PBEsol on HSE06 geometries gives Ta on Hf's site in HfZrO4 [Pc] (polar orthorhombic phase, Hf and Zr in alternate (001) planes, charge 0, spin 1/2, about C1 symmetry, nucleus: Zr with 7 O at 2.04 to 2.26 Å, 3.46 Å from the atom with the most spin) (remark: not checked against measurements) an e²qQ/h (⁹¹Zr) of 18.6 MHz.
rev-vdW-DF2 gives a parallel bilayer of H-WTe2 on ZrS2 sliding from AbC AbA to AbC BcB stacking (stacking written from the bottom layer up, anion sites capitalized, lattice mismatch fully accommodated by strain) (remark: not checked against measurements; rough, as the gap is nearly or fully closed) a change in the electrostatic potential offset (upper vacuum plateau minus lower) of -59.3 mV and a 2D switchable OOP polarization (half the absolute change in dipole moment per area) of 0.263 pC/m.
r²SCAN+rVV10 predicts that the band of the O-H stretch of hydrogen-bonded OH bonded to two Zr (the higher in wavenumber of 2 such; 2 modes per cell) at the reacting site after the step O-H* + SiMe3(NMe2) → O-SiMe3* + HNMe2 on hydroxylated monoclinic ZrO2(001), with 7.5 bridging OH per nm² (1.1 nm² cell) (remark: the product may have lower forms) has a mean length of the bonds involved in the stretch of 0.981 Å, a longitudinal Cartesian force constant between the bonded atoms of 40.6 eV/Å² and a HB length (H...O) of 1.94 Å.
harmonic transition-state theory on RPBE//rev-vdW-DF2 gives the reaction Rh(MeCp)(chd)* → Rh(chd)* + (MeCp)* on Rh(100) (chd: 1,3-cyclohexadiene) (remark: an adsorbed state has a lower form, perhaps behind a barrier; the path may rise further; only an estimate, as no saddle converged; the reactant is unbound in this method, so this means little) a log10 of the forward rate constant in s⁻¹ at 200 °C of 9.9, a log10 of the forward rate constant in s⁻¹ at 300 °C of 10.3 and a log10 of the forward rate constant in s⁻¹ at 400 °C of 10.6.
HSE06 on r²SCAN geometries gives an O atom (bonded to 4 Zn; 2.46 Å from the defect) at an O vacancy holding one H (charge -1; as H on metal; the missing O was bonded to 1 Ga and 3 Zn; nearest metals Ga at 1.6 Å, Zn at 1.7 Å, Zn at 2.1 Å, Zn at 2.2 Å and Zn at 3.0 Å) in a-GaZnO (Ga:Zn = 1:5) (remark: such values missed their lab check; a learned potential made the glass; it may ionize in a larger cell; metals trap two of the electrons, and in HSE06 such forms are almost never as stable as charge +1) a C_Q(¹⁷O) of 2.39 MHz.
RPBE on r²SCAN geometries predicts that Pt$_{\mathrm{Mo}}$ in molybdenum hemicarbide (Mo$_{2}$C) [Pbcn] (rich limits from the elemental reference phases or the onset of spontaneous vacancy formation, neglecting secondary compound phases) (remark: not checked against measurements) has a heat of solution of bulk platinum at the Mo-rich limit of 1.56 eV and a heat of solution of bulk platinum at the C-rich limit of 1.29 eV.
optB88-vdW//rev-vdW-DF2 predicts that dissociation of adsorbed PH$_{2}$ into PH* and H* on Si-terminated Mo$_{5}$Si$_{3}$(110) (remark: the same calculation in rev-vdW-DF2 missed its lab check; the barrier may be too low, as DFT didn't follow the whole path) has a forward barrier E$_{a}$,fwd, referenced to the adsorbed reactant of 1.02 eV.
ωB97X-V predicts that the transition state for gas-phase ligand exchange between Mo(CH$_{3}$)F$_{5}$ and Al(CH$_{3}$)$_{3}$ to give Mo(CH$_{3}$)$_{2}$F$_{4}$ and Al(CH$_{3}$)$_{2}$F (along the singlet reaction coordinate) has a length of the Mo-F bond being cleaved of 1.97 Å, a MBO(Mo–F) for the breaking bond of 0.53, a length of the Al-C bond being cleaved of 2.02 Å, a MBO(Al–C) for the breaking bond of 0.85, a length of the forming Mo–C bond of 3.16 Å and a Mayer bond order (MBO) of the Mo–C bond being formed of 0.23.
G0W0@ωB97X-D3(BJ)//ωB97X-D3(BJ) predicts that gaseous TeHPh (name: hydrido(phenyl)tellurium) (remark: not checked against measurements) has an E$_{B}$ of occupied level 2 (numbered from the HOMO, degenerate levels grouped) of 9.4 eV, an E$_{B}$ of occupied level 3 (numbered from the HOMO, degenerate levels grouped) of 10.8 eV, an E$_{B}$ of occupied level 4 (numbered from the HOMO, degenerate levels grouped) of 12.1 eV, an E$_{B}$ of occupied level 5 (numbered from the HOMO, degenerate levels grouped) of 12.5 eV, an E$_{B}$ of occupied level 6 (numbered from the HOMO, degenerate levels grouped) of 13.0 eV and an E$_{B}$ of occupied level 7 (numbered from the HOMO, degenerate levels grouped) of 13.8 eV.
r²SCAN+rVV10 predicts that polar orthorhombic (Pca21) ZrO2 with N on 3.12% of the anion sites and compensating vacancies on 1.56% of the O sites ((111) film at 0% biaxial strain, Zr32O61N2 cell, uniform polarization reversal through the tetragonal structure) (remark: this method missed its lab check; real films switch at far lower fields) has a forward intrinsic coercive field (maximum-slope estimate from the switching path) of 9.2 MV/cm and an intrinsic E$_{c}$ from the steepest slope of the path (backward) of 6.5 MV/cm.
PBEsol on HSE06 geometries gives the Ga$_{\mathrm{Al}}$–H$_{\mathrm{i}}$ center in corundum (aluminium oxide) (charge 0, spin 1/2, about C3 symmetry, nucleus: Al with 6 O at 1.85 to 1.99 Å, 2.79 Å from the atom with the most spin, mean of 6 alike) (remark: this charge is never the stable one) a ²⁷Al quadrupolar coupling constant of 1.80 MHz and a site spin magnetisation (Voronoi-cell integration) of 0.000 electrons.
PBEsol ΔSCF on r²SCAN+rVV10 geometries gives an O atom (bonded to C, and to Cu of the surface) of intact adsorbed HCOOH on bare Cu$_{2}$O(111) surface (adsorbed at an areal density of 0.81/nm²) (remark: its lab check passed, but had no case like this; another termination may be more stable; the surface is metastable, as it has a lower form; partly dissociated, with a bond stretched by over 18%; includes a rearrangement of the slab) an O 1s core-level binding energy (CLBE, from the surface's pre-adsorption vacuum level, aligned to one measured peak) of 537.86 eV and an E$_{B}$(O 1s) − E$_{B}$(substrate O 1s) of 1.85 eV.
LAK on r²SCAN geometries predicts that a Zn atom (bonded to 4 O and 1 H; to 5 O without the defect; 2.21 Å from the defect) at an O vacancy holding two H (charge 0; as two H on metals; the missing O was bonded to 2 In and 2 Zn; nearest metals Zn at 2.0 Å, In at 2.1 Å, Zn at 2.5 Å, In at 2.7 Å and In at 3.4 Å) in a-InZnO (In:Zn = 1:1) (remark: such values missed their lab check; a learned potential made the glass; the structure isn't a minimum in HSE06) has a ⁶⁷Zn quadrupole coupling constant (C_Q) of 21.3 MHz.
ωB97M-V/C-PCM//B3LYP-D4 gives Ge-O bond breaking by HCl(aq) in GeO$_{2}$ modeled as a Ge(OGeH$_{3}$)$_{2}$(OH)-OGeH$_{3}$ cluster (associative reaction path, 1 M etchant as a preformed complex, 3 added explicit waters) (remark: this method missed its lab check; the change with temperature is unreliable) a log10 of the Eyring rate constant per bond (s⁻¹) at 80 °C and 1 M preassociated etchant of 8.8.
RPBE predicts that Cu diffusion along the coincidence interface of Al(111) with Ti-terminated TiN(111) (matched at 13:12 surface cells, rotated by 16.1°, TiN strained by -1.7% and -1.7%) (remark: the same calculation in r2SCAN missed its lab check; an idealized interface) has an E$_{segr}$ vs the solute in its ground-state site in bulk Al (<0 = bound) of -0.13 eV.
PBEsol ΔSCF on r²SCAN geometries gives the Al$_{\mathrm{Mg}}$–N$_{\mathrm{O}}$ center in rock-salt magnesium monoxide (charge 0, atom: N with 1 Al at 1.90 Å and 5 Mg at 2.07 to 2.14 Å, part of the defect) (remark: such values missed their lab check) a N 1s binding energy minus that of nitrogen substituting for oxygen in charge state -1 of 0.97 eV.